Calculated properties

Bi₂MgMnSe₄Br₂ [No. 12] | r2SCAN+rVV10 | total magnetic moment per atom: 0.00 μ_B/atom
YFe₁₀Si₂ [No. 71] | DFT-r2SCAN | total magnetic moment per atom: 1.86 μ_B/atom; vs lab value: YFe10Si2 (ThMn12 type, I4/mmm): saturation moment per atom = 1.004 μB (293 K)
Sc₂Co₂Zn [No. 71] | DFT-r2SCAN | total magnetic moment per atom: 0.00 μ_B/atom
Y₃ZrFe₈ [No. 160] | DFT-r2SCAN | total magnetic moment per atom: 1.17 μ_B/atom
Na₄MnCl₆F [No. 119] | r2SCAN+U+rVV10 | total magnetic moment per atom: 0.00 μ_B/atom
Y₂Fe₁₅Co₂ [No. 166] | DFT-r2SCAN | total magnetic moment per atom: 2.20 μ_B/atom
Ba2PbNpO6 [C2/m] | DFT-r2SCAN | total magnetic moment per atom: 0.00 μ_B/atom
Cs₂KCu₂F₇ [No. 139] | r2SCAN+U | total magnetic moment per atom: 0.00 μ_B/atom